DFT results

## a-HfO2 with an OH site density of 6.7 sites/nm², reaction [C11H19O2]* + HfCp(NMe2)3 → NMe2* + [C11H19O2]Hf(C5H5)(NMe2)2* (HfCp(NMe2)3 = (cyclopentadienyl)tris(dimethylamido)hafnium) at a full inhibitor layer of 2,2,6,6-tetramethyl-3,5-heptanedione (enol) (bound by Hthd + OH* → C11H19O2* + H2O; 1.7 per nm²), less one molecule per cell,, 1.19 nm² cell
HSE06-D3(BJ)//r2SCAN+rVV10 results
remark: not checked against measurements; from a constrained structure, not a true saddle; one patch of a glass that a learned potential made
apparent barrier (transition state vs. separated reactants): 1.48 eV
reaction barrier from the adsorbed state: 2.82 eV